Calculated properties

[r2SCAN] lanthanum zirconium germanide (LaZrGe3) (P6_3/mmc, no. 194): plasma frequency = 3.12 eV, rms band velocity at the Fermi level = 5.87 ×10⁵ m/s, ρ_0λ product = 31.4 ×10⁻¹⁶ Ω m², smallest intraband plasma frequency = 3.10 eV, largest principal plasma frequency = 3.13 eV, ρλ product along the best axis = 29.9 ×10⁻¹⁶ Ω m²
[r2SCAN+rVV10] intermetallic Y2Au2Bi (P4/mbm, no. 127): plasma frequency = 4.09 eV, rms band velocity at the Fermi level = 5.80 ×10⁵ m/s, ρ_0λ product = 18.1 ×10⁻¹⁶ Ω m², smallest intraband plasma frequency = 3.15 eV, largest principal plasma frequency = 5.51 eV, ρλ product along the best axis = 9.69 ×10⁻¹⁶ Ω m²
[r2SCAN+rVV10] BaSrCuGa (R3m): plasma frequency = 2.53 eV, rms band velocity at the Fermi level = 3.28 ×10⁵ m/s, ρ_0λ product = 32.6 ×10⁻¹⁶ Ω m², smallest intraband plasma frequency = 1.88 eV, largest principal plasma frequency = 2.80 eV, ρλ product along the best axis = 27.8 ×10⁻¹⁶ Ω m²
[r2SCAN] intermetallic V6WMn2 (C2/m, no. 12): plasma frequency = 4.94 eV, rms band velocity at the Fermi level = 4.01 ×10⁵ m/s, ρ_0λ product = 8.90 ×10⁻¹⁶ Ω m², smallest intraband plasma frequency = 4.34 eV, largest principal plasma frequency = 5.77 eV, ρλ product along the best axis = 6.51 ×10⁻¹⁶ Ω m²
[r2SCAN] HfCu2Zn2 (Pmmn): plasma frequency = 4.91 eV, rms band velocity at the Fermi level = 5.75 ×10⁵ m/s, ρ_0λ product = 12.5 ×10⁻¹⁶ Ω m², smallest intraband plasma frequency = 3.37 eV, largest principal plasma frequency = 6.13 eV, ρλ product along the best axis = 8.41 ×10⁻¹⁶ Ω m²
[r2SCAN] Na2HfReO6 (I4/m): plasma frequency = 3.37 eV, rms band velocity at the Fermi level = 4.64 ×10⁵ m/s, ρ_0λ product = 20.2 ×10⁻¹⁶ Ω m², smallest intraband plasma frequency = 3.30 eV, largest principal plasma frequency = 3.51 eV, ρλ product along the best axis = 18.8 ×10⁻¹⁶ Ω m²
[r2SCAN] barium ruthenium silver phosphide (BaRuAgP) (P4/nmm, no. 129): plasma frequency = 3.13 eV, rms band velocity at the Fermi level = 4.24 ×10⁵ m/s, ρ_0λ product = 24.5 ×10⁻¹⁶ Ω m², smallest intraband plasma frequency = 1.91 eV, largest principal plasma frequency = 3.59 eV, ρλ product along the best axis = 20.0 ×10⁻¹⁶ Ω m²
[r2SCAN] intermetallic MnCo5 (P-62m, no. 189): plasma frequency = 5.92 eV, rms band velocity at the Fermi level = 4.65 ×10⁵ m/s, ρ_0λ product = 8.95 ×10⁻¹⁶ Ω m², smallest intraband plasma frequency = 5.63 eV, largest principal plasma frequency = 6.06 eV, ρλ product along the best axis = 8.58 ×10⁻¹⁶ Ω m²
[r2SCAN] intermetallic La2In3Al2 (C2/m, no. 12): plasma frequency = 3.37 eV, rms band velocity at the Fermi level = 5.48 ×10⁵ m/s, ρ_0λ product = 25.4 ×10⁻¹⁶ Ω m², smallest intraband plasma frequency = 2.31 eV, largest principal plasma frequency = 3.79 eV, ρλ product along the best axis = 19.8 ×10⁻¹⁶ Ω m²
[r2SCAN] intermetallic TaPt6Ag (P4/mmm, no. 123): plasma frequency = 4.65 eV, rms band velocity at the Fermi level = 4.17 ×10⁵ m/s, ρ_0λ product = 10.7 ×10⁻¹⁶ Ω m², smallest intraband plasma frequency = 3.88 eV, largest principal plasma frequency = 4.99 eV, ρλ product along the best axis = 9.68 ×10⁻¹⁶ Ω m²
[r2SCAN] intermetallic YAg2Al2 (P4/nmm, no. 129): plasma frequency = 5.70 eV, rms band velocity at the Fermi level = 7.34 ×10⁵ m/s, ρ_0λ product = 11.6 ×10⁻¹⁶ Ω m², smallest intraband plasma frequency = 5.37 eV, largest principal plasma frequency = 5.85 eV, ρλ product along the best axis = 10.7 ×10⁻¹⁶ Ω m²
[r2SCAN] intermetallic Sc4IrPd2Ag (R-3m, no. 166): plasma frequency = 4.74 eV, rms band velocity at the Fermi level = 5.55 ×10⁵ m/s, ρ_0λ product = 12.9 ×10⁻¹⁶ Ω m², smallest intraband plasma frequency = 4.61 eV, largest principal plasma frequency = 4.80 eV, ρλ product along the best axis = 12.6 ×10⁻¹⁶ Ω m²
[r2SCAN] Ca6As2ON (P4/mmm, no. 123): plasma frequency = 2.66 eV, rms band velocity at the Fermi level = 4.52 ×10⁵ m/s, ρ_0λ product = 33.1 ×10⁻¹⁶ Ω m², smallest intraband plasma frequency = 2.33 eV, largest principal plasma frequency = 2.81 eV, ρλ product along the best axis = 29.3 ×10⁻¹⁶ Ω m²
[r2SCAN] intermetallic Ca8GaSn2 (C2/m, no. 12): plasma frequency = 1.99 eV, rms band velocity at the Fermi level = 3.39 ×10⁵ m/s, ρ_0λ product = 45.5 ×10⁻¹⁶ Ω m², smallest intraband plasma frequency = 1.53 eV, largest principal plasma frequency = 2.49 eV, ρλ product along the best axis = 31.8 ×10⁻¹⁶ Ω m²
[r2SCAN] lanthanum iridium palladium carbide (La2IrPdC) (P4/mmm, no. 123): plasma frequency = 4.45 eV, rms band velocity at the Fermi level = 6.48 ×10⁵ m/s, ρ_0λ product = 16.5 ×10⁻¹⁶ Ω m², smallest intraband plasma frequency = 3.58 eV, largest principal plasma frequency = 5.82 eV, ρλ product along the best axis = 10.6 ×10⁻¹⁶ Ω m²
[r2SCAN] SrZr3N4 (R-3m): plasma frequency = 4.58 eV, rms band velocity at the Fermi level = 6.87 ×10⁵ m/s, ρ_0λ product = 17.0 ×10⁻¹⁶ Ω m², smallest intraband plasma frequency = 3.94 eV, largest principal plasma frequency = 4.87 eV, ρλ product along the best axis = 14.6 ×10⁻¹⁶ Ω m²
[r2SCAN+U] BaFe2IrO6(O2) (C2/m, no. 12): plasma frequency = 0.63 eV, rms band velocity at the Fermi level = 1.65 ×10⁵ m/s, ρ_0λ product = 226 ×10⁻¹⁶ Ω m², smallest intraband plasma frequency = 0.06 eV, largest principal plasma frequency = 0.81 eV, ρλ product along the best axis = 140 ×10⁻¹⁶ Ω m²
[r2SCAN] intermetallic CoPt (C2/m, no. 12): plasma frequency = 6.04 eV, rms band velocity at the Fermi level = 5.06 ×10⁵ m/s, ρ_0λ product = 8.50 ×10⁻¹⁶ Ω m², smallest intraband plasma frequency = 5.53 eV, largest principal plasma frequency = 6.90 eV, ρλ product along the best axis = 6.32 ×10⁻¹⁶ Ω m²
[r2SCAN] intermetallic ZrRhZnIn (F-43m, no. 216): plasma frequency = 1.86 eV, rms band velocity at the Fermi level = 2.26 ×10⁵ m/s, ρ_0λ product = 36.5 ×10⁻¹⁶ Ω m²
[r2SCAN] ruthenium antimonide (RuSb) (Pnma, no. 62): plasma frequency = 3.76 eV, rms band velocity at the Fermi level = 3.26 ×10⁵ m/s, ρ_0λ product = 12.5 ×10⁻¹⁶ Ω m², smallest intraband plasma frequency = 3.09 eV, largest principal plasma frequency = 4.55 eV, ρλ product along the best axis = 9.16 ×10⁻¹⁶ Ω m²
[r2SCAN] intermetallic TaPd8Zn2 (C2/m, no. 12): plasma frequency = 3.35 eV, rms band velocity at the Fermi level = 3.44 ×10⁵ m/s, ρ_0λ product = 17.5 ×10⁻¹⁶ Ω m², smallest intraband plasma frequency = 2.81 eV, largest principal plasma frequency = 3.75 eV, ρλ product along the best axis = 15.9 ×10⁻¹⁶ Ω m²
[r2SCAN] intermetallic Nb2Fe3Sn (P6_3/mmc, no. 194): plasma frequency = 1.70 eV, rms band velocity at the Fermi level = 1.71 ×10⁵ m/s, ρ_0λ product = 31.4 ×10⁻¹⁶ Ω m², smallest intraband plasma frequency = 1.64 eV, largest principal plasma frequency = 1.73 eV, ρλ product along the best axis = 30.0 ×10⁻¹⁶ Ω m²
[r2SCAN] intermetallic Pd3Al2 (P6_3/mmc, no. 194): plasma frequency = 3.52 eV, rms band velocity at the Fermi level = 5.67 ×10⁵ m/s, ρ_0λ product = 24.1 ×10⁻¹⁶ Ω m², smallest intraband plasma frequency = 3.29 eV, largest principal plasma frequency = 3.93 eV, ρλ product along the best axis = 21.0 ×10⁻¹⁶ Ω m²
[r2SCAN] intermetallic La2InSn8 (P4/mmm, no. 123): plasma frequency = 4.81 eV, rms band velocity at the Fermi level = 7.56 ×10⁵ m/s, ρ_0λ product = 17.4 ×10⁻¹⁶ Ω m², smallest intraband plasma frequency = 3.88 eV, largest principal plasma frequency = 5.21 eV, ρλ product along the best axis = 15.5 ×10⁻¹⁶ Ω m²
[r2SCAN] La3Al4Sn2 (C2/m): plasma frequency = 3.09 eV, rms band velocity at the Fermi level = 5.40 ×10⁵ m/s, ρ_0λ product = 28.9 ×10⁻¹⁶ Ω m², smallest intraband plasma frequency = 2.59 eV, largest principal plasma frequency = 3.38 eV, ρλ product along the best axis = 25.3 ×10⁻¹⁶ Ω m²
[r2SCAN] Y2AgIn (Fm-3m): plasma frequency = 2.91 eV, rms band velocity at the Fermi level = 3.65 ×10⁵ m/s, ρ_0λ product = 22.0 ×10⁻¹⁶ Ω m²
[r2SCAN] intermetallic Y2Cu3In5 (Ibam, no. 72): plasma frequency = 4.10 eV, rms band velocity at the Fermi level = 6.00 ×10⁵ m/s, ρ_0λ product = 19.2 ×10⁻¹⁶ Ω m², smallest intraband plasma frequency = 3.95 eV, largest principal plasma frequency = 4.36 eV, ρλ product along the best axis = 17.4 ×10⁻¹⁶ Ω m²
[r2SCAN] intermetallic La5ZnAl4 (P4/mmm, no. 123): plasma frequency = 3.04 eV, rms band velocity at the Fermi level = 3.93 ×10⁵ m/s, ρ_0λ product = 25.9 ×10⁻¹⁶ Ω m², smallest intraband plasma frequency = 2.85 eV, largest principal plasma frequency = 3.12 eV, ρλ product along the best axis = 23.6 ×10⁻¹⁶ Ω m²
[r2SCAN] zirconium nickel phosphide (ZrNi5P) (P4/mmm, no. 123): plasma frequency = 2.59 eV, rms band velocity at the Fermi level = 2.54 ×10⁵ m/s, ρ_0λ product = 22.1 ×10⁻¹⁶ Ω m², smallest intraband plasma frequency = 2.43 eV, largest principal plasma frequency = 2.66 eV, ρλ product along the best axis = 18.9 ×10⁻¹⁶ Ω m²
[r2SCAN+rVV10] Ca2LaSb2 (P-3m1): plasma frequency = 2.35 eV, rms band velocity at the Fermi level = 3.22 ×10⁵ m/s, ρ_0λ product = 30.2 ×10⁻¹⁶ Ω m², smallest intraband plasma frequency = 1.32 eV, largest principal plasma frequency = 2.72 eV, ρλ product along the best axis = 23.0 ×10⁻¹⁶ Ω m²
[r2SCAN] lanthanum rhodium platinum silicide (La2RhPtSi4) (Amm2, no. 38): plasma frequency = 3.32 eV, rms band velocity at the Fermi level = 4.28 ×10⁵ m/s, ρ_0λ product = 21.3 ×10⁻¹⁶ Ω m², smallest intraband plasma frequency = 2.80 eV, largest principal plasma frequency = 3.58 eV, ρλ product along the best axis = 17.8 ×10⁻¹⁶ Ω m²
[r2SCAN+rVV10] barium bismuth oxide (Ba3BiO) (Pm-3m, no. 221): plasma frequency = 3.41 eV, rms band velocity at the Fermi level = 5.10 ×10⁵ m/s, ρ_0λ product = 22.2 ×10⁻¹⁶ Ω m²